1. TaIrO4 [I4_1md]: r2SCAN (remark: signs depend on the cell's orientation) electronic contribution to the Pockels coefficient r33 0.92 pm/V, electronic contribution to the Pockels coefficient r51 2.24 pm/V, electronic contribution to the Pockels coefficient r13 2.27 pm/V